- indium manganese zinc fluoride In2MnZnF6 (space group Fm-3m): MACE-MPA-0 (machine-learned potential) volume 15.6 A^3/atom
- Co3IrSb4TeSe3 (space group R3): PET-OMat-S (machine-learned potential) volume 19.4 A^3/atom
- barium platinum telluride BaPtTe (space group P63/mmc): DFT (r2SCAN) volume 29.2 A^3/atom
- Cd2SeTe (space group I-42d), at 2 GPa: DFT (r2SCAN) volume 30.6 A^3/atom